formula; system; method; remark; result
gaseous TaO(NH2)3; name: triamidooxotantalum; PBE0-D3(BJ)//ωB97X-D3(BJ); "not checked against measurements; the ion is at best metastable; a dipole-bound anion wouldn't show in this basis"; EA_adiab -0.36 eV
gaseous Si(SiH3)F3; name: trifluoro(silyl)silane; PBE0-D3(BJ)//ωB97X-D3(BJ); "not checked against measurements; the ion is at best metastable"; "EA_adiab 0.10 eV; negative-ion vertical detachment energy 1.54 eV"
gaseous ZnMe(SMe); name: (methanethiolato)(methyl)zinc; r²SCAN-D4//ωB97X-D3(BJ); "not checked against measurements; the ion is at best metastable"; "EA_adiab 0.08 eV; negative-ion vertical detachment energy 1.04 eV"
gaseous CH2Cl2; name: dichloromethane; PBE0-D3(BJ)//ωB97X-D3(BJ); not checked against measurements; "adiabatic electron affinity EA_ad (anion fragments into a weakly bound complex) 0.62 eV; anion vertical detachment energy (anion consists of loosely bound fragments) 3.72 eV"